Compound; Space group; System; Theory; Remark; Maximum zone-center phonon frequency (no LO-TO splitting) [cm^-1]
tetragonal AgAuSn2; #123; -; DFT (r2SCAN); without LO-TO splitting; 104
orthorhombic Sc3Se2S; #71; under uniaxial strain of +1% in the [001] direction; DFT (r2SCAN); without LO-TO splitting; 364